First-principles data

formula & symmetry & system & method & distance of the lead atom from its nominal lattice position [Å] \\
\hline
ZnInGaO$_{4}$ (zinc indium gallium oxide) & R3m, #160 & gallium-site lead, ordered model, charge +1 & DFT (r2SCAN) & 0.03 \\